Calculated properties

Q: What does RPBE ΔSCF on r2SCAN+rVV10 geometries give for a surface Ta atom (bonded to 10 Ta, and to Cl and Si of the adsorbate; 0.1 Å above the adsorbate-free surface's top heavy atom) beside the adsorbed product of the step SiH2Cl* → SiH2* + Cl* (earlier: SiH2Cl2 dissociates at its bond to Cl) on pristine Ta(110) (adsorbate coverage of 0.81 per nm²) (remark: its lab check passed, but had no case like this; the product may have lower forms)?
A: The BE(Ta 4f7/2) relative to the Fermi edge with single-line experimental calibration is 22.04 eV and the Ta 4f7/2 BE shift from the substrate signal is 0.47 eV.

Task: estimate the r2SCAN ΔSCF on r2SCAN+rVV10 geometries result for a surface Ta atom (bonded to 5 N, and to O of the adsorbate; 0.3 Å below the adsorbate-free surface's top heavy atom) beside reacted MoOCl4 (split into Cl4Mo (on N and Ta) and O (on Ta)) on distorted, bare (100) slab of cubic TaN (adsorbate coverage of 0.65 per nm²) (remark: its lab check passed, but had no case like this; the thin slab distorts; the surface is metastable, as it has a lower form; the slab is probably too thin, so it may be 0.4 eV off; its calibration, in a metal, may not carry over; other products may be lower).
Answer: BE(Ta 4f7/2) relative to the Fermi edge with single-line experimental calibration 24.87 eV